Computed values

formula & symmetry & case & theory & remark & E_surf [J/m^2] \\
\hline
Y₄IrAg₃ & P4/mmm & (110) facet, film thickness 7.4 Å & r2SCAN+rVV10 & - & 1.27 \\
ZnVO₃ & P1̄ & (001) facet, film thickness 5.0 Å & GGA-PBEsol & - & 0.47 \\
Pd3Zn2Al2 & R-3m & (0001) surface, 13.6 Å film & optB86b-vdW & doubtful: it includes the strain energy of another functional's geometry & 1.35 \\
HfZr₃VN₅ & I4mm & (110) facet, film thickness 4.5 Å & r2SCAN meta-GGA & not the ground state & 1.59 \\
BaLaPd₂P₂ & P3̄m1 & (112̄0) facet, film thickness 8.4 Å & r2SCAN meta-GGA & - & 1.13 \\
LaIr₂B₂C & I4/mmm & (100) facet, film thickness 5.8 Å & vdW-DF-cx & doubtful: it includes the strain energy of another functional's geometry & 2.57 \\
CaAu2GaAl & I-4m2 & (100) surface, 6.2 Å film & AM05 & doubtful: it includes the strain energy of another functional's geometry & 1.12 \\
Ni₂SnSb & P6̄m2 & (112̄0) facet, film thickness 5.9 Å & DFT-LDA & doubtful: it includes the strain energy of another functional's geometry & 1.41 \\
Hf₂Ta₂C₃ & R3m & (112̄0) facet, film thickness 6.4 Å & HSE06 hybrid DFT & doubtful: it includes the strain energy of another functional's geometry & 3.37 \\
Rb₂Sb₂Al₂O₇ & P3̄m1 & (101̄0) facet, film thickness 14.8 Å & PBEsol+D3(BJ) & doubtful: it includes the strain energy of another functional's geometry & 1.47 \\
MgYRh₄Sb₂ & R3̄m & (112̄0) facet, film thickness 8.9 Å & GGA-PBEsol & - & 1.19 \\
Ta₂AlO₆ & P4₂/mnm & (001) facet, film thickness 17.9 Å & r2SCAN+SOC & doubtful: it includes the strain energy of another functional's geometry & 1.61 \\
Pt₄Ni₅ & I4/mmm & (100) facet, film thickness 3.9 Å & EAM (force field) & - & 2.60 \\
Ca₄MgTe₅ & R3̄m & (112̄0) facet, film thickness 6.6 Å & DFT-LDA & doubtful: it includes the strain energy of another functional's geometry & 0.78 \\
Fe₂Co₃Ni₄ & C2/m & (100) facet, film thickness 10.0 Å & TM & doubtful: it includes the strain energy of another functional's geometry & 3.19 \\
Au₂Ag₃Zn₆ & C2/m & (100) facet, film thickness 12.5 Å & r2SCAN+SOC & doubtful: it includes the strain energy of another functional's geometry & 0.78 \\
hcp barium & - & (101̄0) facet, film thickness 3.8 Å & MACE-MPA-0 (machine-learned potential) & doubtful & 0.31 \\
Au2Ga5 & C2/c & (001) surface, 12.3 Å film & HSE06 hybrid DFT & doubtful: it includes the strain energy of another functional's geometry & 0.55 \\
Ag₂CdSiS₂Se₂ & Fmm2 & (110) facet, film thickness 14.1 Å & PET-OMAD-S (machine-learned potential) & - & 0.58 \\
Hf₆CoPd₂ & Amm2 & (010) facet, film thickness 6.9 Å & r2SCAN meta-GGA & - & 1.62 \\
CaCuAl & I4/mmm & (100) facet, film thickness 4.3 Å & optB86b-vdW & doubtful: it includes the strain energy of another functional's geometry & 1.07 \\
AuAg & Pmma & (001) facet, film thickness 5.0 Å & r2SCAN+rVV10+SOC & doubtful: it includes the strain energy of another functional's geometry & 1.14 \\
SrZnCl₄ & I4₁/a & (001) facet, film thickness 14.3 Å & optB86b-vdW & doubtful: it includes the strain energy of another functional's geometry & 0.35 \\
Pb₃SnO₆ & R3̄ & (112̄0) facet, film thickness 5.9 Å & HSE06 hybrid DFT & - & 0.39 \\